DFT (LDA) gives the Ga2Al3O8(100) surface in C2/m (4.5 Å slab) (remark: doubtful: it includes the strain energy of another functional's geometry) a surface energy of 1.30 J/m².

SevenNet-l3i5 (machine-learned potential) predicts that Se substituting for Te in Sn3Te2S2 in P-1 (1 in 10) has a substitution energy of -0.26 eV.

DFT-PBEsol gives the point defect Co_Si (q = 0) (site 4 of 4) in Co3NiSi8 in C2/m (36-atom supercell) (remark: doubtful) a net spin moment of the cell of 0.798 μB and a largest spin moment on one atom of 0.689 μB.

DFT-HSE06 predicts that the BaPdSi3(100) surface in I4mm (6.6 Å slab) has a computed band gap of 0.00 eV.

DFT (LDA) predicts that the BaCdAsF(100) surface in P4/nmm (8.8 Å slab) has an ionization potential of 3.78 eV.

PET-OMAD-S (machine-learned potential) predicts that the point defect In_Ag (q = 0) in Au3Ag2In in P-6m2 (24-site supercell, all Δμ = 0 relative to the elemental phases) has a defect formation energy of -0.04 eV.

DFT-HSE06 predicts that Ti2NbPd in P4/mmm has a computed band gap of 0.00 eV.

DFT (LDA) gives a neutral Te vacancy (next to 3 In and 3 Y) in YIn3Te4 in R-3m (32-atom cell) a density of states within about 0.4 eV of the Fermi level of 0.339 states/eV per atom.